Calculated properties

[r²SCAN+rVV10] monoclinic gallium hafnium iodide Ga₂HfI₆ in P2₁/c, monoclinic: E_form = -0.72 eV atom⁻¹
[DFT-r2SCAN] tetragonal potassium lanthanum beryllium nitride KLaBe₄N₄ in P4/nbm, tetragonal: density ρ = 3.57 g/cm^3, energy relative to competing phases = -42 meV atom⁻¹, crystal binding energy relative to isolated atoms = 5.08 eV atom⁻¹
[DFT-r2SCAN] tetragonal Ag₂WS₄ (silver tungsten sulfide) in I4̄2m, tetragonal: density ρ = 4.91 g/cm^3, energy relative to competing phases = 63 meV atom⁻¹, crystal binding energy relative to isolated atoms = 4.03 eV atom⁻¹
[DFT-r2SCAN] orthorhombic YSnSbO₆ in Pna2₁, orthorhombic: E_form = -2.37 eV atom⁻¹
[DFT-r2SCAN] trigonal lithium copper phosphide Li₄Cu₄P₃ in P3̄m1, trigonal: total magnetic moment per atom = 0.00 μ_B/atom
[HSE06 momentum matrix elements and transition energies] GaN doped with beryllium: electron radiative capture coefficient = 0.484 10⁻¹³ cm³/s
[r²SCAN+rVV10] CsPaO3 in Pm-3m, (100) surface: ionization potential = 4.26 eV
[DFT-r2SCAN] orthorhombic SrO₂ (strontium peroxide) in Immm, orthorhombic: E_form = -2.08 eV atom⁻¹ [measured: SrO2 (I4/mmm): formation enthalpy -641.42 kJ/mol (298 K)]
[DFT-r2SCAN] U2Co6Al19 in C2/m (remark: the magnetic order is undecided): total magnetic moment per atom = 0.21 μ_B/atom
[r²SCAN+rVV10] rhombohedral indium actinium iodide InAcI in R3̄m, rhombohedral: calculated minimum direct band gap = 0.95 eV
[DFT-r2SCAN] cubic Ni-Ga compound NiGa₂ in Fm3̄m, cubic: density ρ = 7.39 g/cm^3, crystal binding energy relative to isolated atoms = 3.76 eV atom⁻¹, DOS at EF = 0.39 per eV per atom
[r²SCAN+rVV10] tetragonal BH₂ (boron dihydride) in I4₁, tetragonal: total magnetic moment per atom = 0.00 μ_B/atom